Computed values

* orthorhombic Mn2Fe2N [Pmma, #51], [010] axis strained uniaxially by +1.5%: MACE-MPA-0 (machine-learned potential) energy relative to the unstrained cell 1.631 meV/atom, uniaxial stress, positive in tension 3.318 GPa
* InGaMgO4 [R3m], +1.2% shear strain between [1-100] and [0001]: PET-MAD-S 1.6+D3(BJ) (machine-learned potential) energy relative to the unstrained cell 0.356 meV/atom, shear stress 0.861 GPa
* tetragonal PbSnSeTe [P4/mmm, #123], (001) in-plane biaxial strain of +3%: MACE-MPA-0 (machine-learned potential) energy relative to the unstrained cell 16.24 meV/atom, mean in-plane stress, positive in tension 2.539 GPa
* rhombohedral ordered Sn0.5Ge0.5Te [R-3m, #166], (11-20) in-plane biaxial strain of -2%: DFT-PBEsol energy relative to the unstrained cell 8.081 meV/atom, mean in-plane stress, positive in tension -2.350 GPa
* monoclinic HfTa5C6 [C2/m, #12], +0.75% shear deformation between [010] and [001]: SevenNet-0 (machine-learned potential) energy relative to the unstrained cell 0.264 meV/atom, shear stress 0.987 GPa
* monoclinic V2TaNbO8 [C2/m, #12], +3% uniaxial deformation along [100], cell otherwise fixed: MACE-MPA-0 (machine-learned potential) energy relative to the unstrained cell 7.046 meV/atom, uniaxial stress, positive in tension 6.413 GPa
* rhombohedral ZnSnO3 [R32, #155], (0001) in-plane biaxial strain of -1%: rigid-ion Morse (force field) energy relative to the unstrained cell 2.225 meV/atom, mean in-plane stress, positive in tension -3.257 GPa
* orthorhombic VTa2NbO8 [Cmm2, #35], (001) in-plane biaxial strain of +1%: SevenNet-0 (machine-learned potential) energy relative to the unstrained cell 1.898 meV/atom, mean in-plane stress, positive in tension 2.506 GPa
* tetragonal CaFCl [P4/nmm, #129], (001) in-plane biaxial strain of +0.75%: optB88-vdW energy relative to the unstrained cell 0.553 meV/atom, mean in-plane stress, positive in tension 0.656 GPa
* monoclinic ordered W0.5Mo0.5Te2 [C2/m, #12], [001] axis strained uniaxially by +0.8%: rev-vdW-DF2 energy relative to the unstrained cell 0.577 meV/atom, uniaxial stress, positive in tension 0.945 GPa
* cubic Ba2ZrRuO6 [Fm-3m, #225], biaxially strained by -3% in the (001) plane, cell otherwise fixed: DFT-PBE (remark: doubtful) energy relative to the unstrained cell 35.16 meV/atom
* stannite Ag2ZnSnTe4, [001] axis strained uniaxially by -1.5%: DFT-PBEsol energy relative to the unstrained cell 0.636 meV/atom, uniaxial stress, positive in tension -0.404 GPa
* hexagonal Ta3AlC2 [P6_3/mmc, #194], [0001] axis strained uniaxially by +3%: MACE-MPA-0 (machine-learned potential) energy relative to the unstrained cell 10.28 meV/atom, uniaxial stress, positive in tension 8.286 GPa
* orthorhombic Au2PbP2 [Cmcm, #63], (001) in-plane biaxial strain of +0.75%: PET-OMAD-S (machine-learned potential) energy relative to the unstrained cell 1.112 meV/atom, mean in-plane stress, positive in tension 1.138 GPa
* orthorhombic HfGeO4 [Cmmm, #65], [010] axis strained uniaxially by -0.75%: MACE-MPA-0 (machine-learned potential) energy relative to the unstrained cell 0.820 meV/atom, uniaxial stress, positive in tension -3.159 GPa
* rhombohedral TiBiFe2O6 [R3, #146], (0001) in-plane biaxial strain of -1%: CHGNet 0.3.0 (machine-learned potential) energy relative to the unstrained cell 1.517 meV/atom, mean in-plane stress, positive in tension -1.998 GPa
* monoclinic ZrTiGe4O12 [C2, #5], +2.4% shear deformation between [001] and [010]: MACE-MPA-0 (machine-learned potential) energy relative to the unstrained cell 1.058 meV/atom, shear stress 1.000 GPa
* trigonal HfZrNbN3 [P3m1, #156], (0001) in-plane biaxial strain of +2.4%: PET-OMat-S (machine-learned potential) energy relative to the unstrained cell 14.97 meV/atom, mean in-plane stress, positive in tension 8.791 GPa
* WVS2Te2, sheet, +3% biaxial strain in its plane: PET-OMat-S (machine-learned potential) energy relative to the unstrained cell 21.59 meV/atom, mean in-plane stress, positive in tension 3.286 N/m
* trigonal Ru4Pt [P-3m1, #164], (0001) in-plane biaxial strain of -2%: PET-OMat-S (machine-learned potential) energy relative to the unstrained cell 22.06 meV/atom, mean in-plane stress, positive in tension -13.05 GPa
* GaAlP2 [Pmn21], -1.5% biaxial strain in the (001) plane: PET-OMAD-S+D3(BJ) (machine-learned potential) energy relative to the unstrained cell 3.420 meV/atom, mean in-plane stress, positive in tension -1.879 GPa
* hexagonal ordered PtSb0.5As0.5 [P-6m2, #187], (0001) in-plane biaxial strain of +2%: SevenNet-0 (machine-learned potential) energy relative to the unstrained cell 8.721 meV/atom, mean in-plane stress, positive in tension 3.551 GPa
* tetragonal ordered In0.5Ga0.5N [P-4m2, #115], +3% uniaxial deformation along [110], cell otherwise fixed: DFT-PBEsol energy relative to the unstrained cell 7.789 meV/atom, uniaxial stress, positive in tension 6.186 GPa
* orthorhombic perovskite BaTiO3, (001) in-plane biaxial strain of +1.5%: SevenNet-l3i5 (machine-learned potential) energy relative to the unstrained cell 5.330 meV/atom, mean in-plane stress, positive in tension 4.082 GPa
* cubic MgCdGa4O8 [F-43m, #216], [110] axis strained uniaxially by -1%: GFN1-xTB (tight binding) energy relative to the unstrained cell 0.322 meV/atom, uniaxial stress, positive in tension -0.853 GPa
* HfSiO4 [P-6m2], +1% biaxial strain in the (10-10) plane: SevenNet-0 (machine-learned potential) energy relative to the unstrained cell 1.659 meV/atom, mean in-plane stress, positive in tension 1.148 GPa
* monoclinic BiSb3Te6 [Cm, #8], (100) in-plane biaxial strain of -1.2%: PBE+D3(BJ) energy relative to the unstrained cell 2.008 meV/atom, mean in-plane stress, positive in tension -0.850 GPa
* monoclinic Ti3VB4 [Pm, #6], (001) in-plane biaxial strain of +2%: PET-MAD-S 1.6 (machine-learned potential) energy relative to the unstrained cell 10.05 meV/atom, mean in-plane stress, positive in tension 7.812 GPa
* hexagonal FeTe, [0001] axis strained uniaxially by +0.5%: DFT (LDA) (remark: doubtful) energy relative to the unstrained cell 0.288 meV/atom, uniaxial stress, positive in tension 0.743 GPa
* trigonal MgCdZnO3 [P3m1, #156], (0001) in-plane biaxial strain of -0.5%: DFT-PBEsol energy relative to the unstrained cell 0.310 meV/atom, mean in-plane stress, positive in tension -0.722 GPa
* monoclinic ordered Hf0.5Zr0.5O2 [Pc, #7], (100) in-plane biaxial strain of +1%: SevenNet-l3i5 (machine-learned potential) energy relative to the unstrained cell 2.442 meV/atom, mean in-plane stress, positive in tension 3.281 GPa
* rhombohedral In4NAs3 [R3m, #160], biaxially strained by +2.4% in the (10-10) plane, cell otherwise fixed: PET-OMAD-S (machine-learned potential) energy relative to the unstrained cell 12.20 meV/atom, mean in-plane stress, positive in tension 3.101 GPa